First-principles data

[RPBE on r²SCAN geometries] cubic HfC (space group Fm-3m, No. 225), Al diffusion by exchange with a vacancy, Hf-site substitutional–vacancy pair, vacancy also on the Hf site (remark: not checked against measurements; a lower path may be missing; activation energies built on it missed their lab check): 3D migration barrier = 4.76 eV, energy of the highest solute–vacancy exchange transition state above the lowest-energy solute–vacancy pair = 3.29 eV
[RPBE] in-plane migration of the substitutional Si plus Ni-site vacancy pair along the Σ3 (111)[1-10] symmetric tilt boundary of NiAl with the CsCl structure (remark: not checked against measurements; a path might leave an antisite behind; a lower path may exist): activation energy for migration along [1-10] = 1.93 eV, activation energy for migration along [11-2] = 1.93 eV
[HSE06] cubic BN, Co(i) diffusion, path: the lowest for long-range travel, charge +1 (remark: not checked against measurements): activation energy for migration = 1.60 eV
[HSE06] MgO, Cr(i) diffusion, path: the lowest for long-range travel, charge +1 (remark: not checked against measurements): activation energy for migration = 0.37 eV, volume of migration, defined as +∂Em/∂p = 0.6 Å3
[optB86b-vdW on r²SCAN geometries] cubic RuSi (space group Pm-3m, No. 221), Ca diffusion by exchange with a vacancy, Ru-site substitutional–vacancy pair, vacancy also on the Ru site (remark: not checked against measurements; an upper bound; activation energies built on it missed their lab check): 3D migration barrier = 3.32 eV, energy of the highest solute–vacancy exchange transition state above the lowest-energy solute–vacancy pair = 1.82 eV
[PBEsol] diffusion of the pair of substitutional Cl and a vacancy on Rh sites along the Σ5 (310)[001] symmetric tilt grain boundary in CsCl-type RhAl (remark: not checked against measurements): activation energy for migration along [001] = 2.07 eV, activation energy for migration along [1-30] = 4.60 eV, lowest activation energy for migration along the boundary minus that in the bulk = -1.63 eV, migration barrier in the easiest direction minus the bulk's, plus the segregation energy = -3.74 eV
[PBEsol on r²SCAN geometries] cubic TiN (space group Fm-3m, No. 225), Os diffusion by exchange with a vacancy, Ti-site substitutional–vacancy pair, vacancy also on the Ti site (remark: not checked against measurements; activation energies built on it missed their lab check): 3D migration barrier = 3.77 eV, energy of the highest solute–vacancy exchange transition state above the lowest-energy solute–vacancy pair = 3.77 eV
[optB86b-vdW on r²SCAN geometries] ScAl (space group Pm-3m), Sc migration by the vacancy mechanism, self-diffusion (remark: not checked against measurements; the whole cell distorts, so it may depend on the cell's size; an upper bound; activation energies built on it missed their lab check): 3D migration barrier = 1.45 eV
[HSE06] GaP, interstitial vanadium diffusion, path: the lowest for long-range travel, charge 0 (remark: not checked against measurements): activation energy for migration = 0.81 eV, volume of migration, defined as +∂Em/∂p = 8.8 Å3, slope of migration energy vs. tensile biaxial strain in the (001) plane = -55 meV/%, lowest (signed) strain coefficient of the migration energy among orientations, under uniaxial tension along [110] = -43 meV/%, max. dE_m/dε over orientations (uniaxial stress ∥ [110], tensile ε > 0) = -11 meV/%
[PBEsol] diffusion of the pair of substitutional B and a vacancy on Si sites in bulk NiSi2 (remark: the same calculation in r2SCAN missed its lab check): diffusion barrier = 1.42 eV
[optB86b-vdW on r²SCAN geometries] hexagonal Zr (space group P6_3/mmc, No. 194), Li(i) diffusion (remark: not checked against measurements; activation energies built on it missed their lab check): Em along [001] = 0.06 eV, 3D migration barrier = 0.29 eV
[r²SCAN] diffusion of the O self-interstitial in bulk corundum Al2O3, q = 0 (remark: this method missed its lab check): diffusion barrier = 1.21 eV
[PBEsol on r²SCAN geometries] orthorhombic MoN (space group Pnma, No. 62), Ir diffusion by exchange with a vacancy, Mo-site substitution plus Mo vacancy, b < c < a cell convention (remark: not checked against measurements; the perfect host can distort, which makes this less sure; activation energies built on it missed their lab check): Em along [010] = 3.23 eV, upper bound on the barrier to 3D long-range migration, Em = 3.28 eV, energy of the highest solute–vacancy exchange transition state above the lowest-energy solute–vacancy pair = 2.09 eV
[r²SCAN] diffusion of the interstitial O in bulk CoSi2 (remark: this method missed its lab check): diffusion barrier = 1.15 eV
[PBEsol] diffusion of the pair of substitutional Ag and a vacancy on Al sites in bulk Al3Sc (remark: the same calculation in r2SCAN missed its lab check): diffusion barrier = 1.14 eV